Calculated properties

1. FeB-type PtY(102) slab: r2SCAN+rVV10 work function Φ 3.38 eV